DFT results

Compound & System & Method & Lowest Hirshfeld spin population (N$_α$ − N$_β$) of one dimethylamido ligand & Maximum spin population on an individual dimethylamide ligand from Hirshfeld analysis \\
\hline
gaseous Hf(SiCl3)(NMe2)3⁻ & doublet, anion of: tris(dimethylamido)(trichlorosilyl)hafnium & ωB97X-D3(BJ) & 0.02 & 0.07 \\